First-principles data

Compound	Space group	Case	Theory	Remark	Result	expt.
BaHfSb2	R-3m	on the lattice of BaHfAs2	DFT (PBEsol)	-	average DOS within approximately ±0.2 eV of the Fermi level 0.239 states/eV per atom; mean carrier speed at the Fermi energy 6.531 10⁵ m/s	-
Sn2Mn2Ba	I4/mmm	-	DFT (PBEsol)	-	cell volume per atom 24.4 A^3/atom	-
InAgTi	P6_3/mmc	-	DFT (PBEsol)	-	ab-plane ρ × λ 27.53 10⁻¹⁶ Ω m²; ρ × λ parallel to the c axis 4.788 10⁻¹⁶ Ω m²; Poisson's ratio (Hill) 0.307; longitudinal acoustic velocity (polycrystalline average) 4.647 km s⁻¹; speed of sound (shear waves, polycrystal) 2.453 km s⁻¹; θD from the mean sound velocity 310.8 K	-
ZnAgCuGeS4	I-4	-	DFT-LDA	without LO-TO splitting	highest phonon wavenumber at q = 0 (without LO–TO splitting) 369 1/cm	-
GaAgTe2	I-42d	+1.5% biaxial strain in the (110) plane	DD-r²SCANH	-	calculated band gap 1.20 eV	unstrained GaAgTe2 (chalcopyrite, I-42d): band gap = 1.32 eV (300 K)
Mg3RbKGeP4	P2	+2.4% uniaxial strain along [001]	DFT-LDA	-	strain energy 1.208 meV/atom; uniaxial stress (tension positive) 0.646 GPa	-
SnInSb	P6_3mc	-	DFT (r2SCAN)	-	lowest ω_opt(Γ) (< 0 if imaginary) 46.13 1/cm	-
ZnLi2GeS2Se2	C2	-	PET-OMAD-S (machine-learned potential)	-	lowest ω_opt(Γ) (< 0 if imaginary) 79.73 1/cm	-
Ni2PtIrGe2	P4mm	-	hybrid DFT (HSE06)	-	calculated band gap 0.00 eV	-
In2AsN	P4/mmm	at 4 GPa	r²SCAN+SOC	-	cell volume per atom 17.5 A^3/atom	-
Li2Na2Cs4TeSe3	Fmm2	at 4.5 GPa	hybrid DFT (HSE06)	without LO-TO splitting	highest phonon wavenumber at q = 0 (without LO–TO splitting) 334 1/cm	-
ordered Sn0.5Si0.5O2	P1	-	DFT (PBEsol)	-	highest Γ-point phonon frequency of the simulation cell 1047 1/cm; energy of mixing ΔE_mix (reference states: SnO2 and SiO2, both in space group I-4) 5.717 meV/atom	-
Rb2CaClI3	Immm	-	MACE-MPA-0 (machine-learned potential)	-	isotropic shear modulus μ (Hill approximation) 5.88 GPa; Hill-averaged Young's modulus 15.30 GPa; highest Γ-point phonon frequency of the simulation cell 237.5 1/cm; Poisson's ratio (Hill) 0.302; longitudinal acoustic velocity (polycrystalline average) 2.508 km s⁻¹; speed of sound (shear waves, polycrystal) 1.337 km s⁻¹	-
Hf3SnO8	I-42m	-	DFT (r2SCAN)	-	cell volume per atom 11.2 A^3/atom	-
SrCsH2F	P4/mmm	+2% biaxial strain in the (001) plane	DFT (r2SCAN)	-	perpendicular strain ε⊥ along the (001) normal -0.513 %	-
LaSrBa2O4	C2/m	-	MACE-MPA-0 (machine-learned potential)	-	E_form -2.79 eV per atom	-
AlInCu2S2Se2	P1	-	WC	-	calculated direct band gap 0.472 eV	-
BiAg5Ba2Se3S3	Cm	-	optB86b-vdW	doubtful: it includes the strain energy of another functional's geometry	E_form -0.78 eV per atom	-
BiLa2O2	I4/mmm	+1.12% shear strain between [001] and [100]	DFT (PBEsol)	without LO-TO splitting	highest phonon wavenumber at q = 0 (without LO–TO splitting) 435 1/cm	-
BiSnCu4	F-43m	-	PET-MAD-S 1.6 (machine-learned potential)	-	bulk modulus 92 GPa	-
VCsS3	C222_1	-	DFT (PBEsol)	-	lowest ω_opt(Γ) (< 0 if imaginary) 30.10 1/cm	-
TiSiC2	R3m	+1% uniaxial strain along [0001]	hybrid DFT (HSE06)	-	calculated direct band gap 2.158 eV	-
ZnLaCaSbO6	Cm	-	DFT (PBEsol)	-	E_form -2.36 eV per atom	-
Al2CuNi	R3m	-	DFT (r2SCAN)	-	average DOS within approximately ±0.2 eV of the Fermi level 0.333 states/eV per atom; direction-averaged Drude plasma frequency 5.873 eV; free-carrier plasma energy in the ab plane 5.243 eV; free-carrier plasma energy in the c direction 6.965 eV; mean ρ0 × λ over crystal directions 11.12 10⁻¹⁶ Ω m²; ab-plane ρ × λ 11.24 10⁻¹⁶ Ω m²	-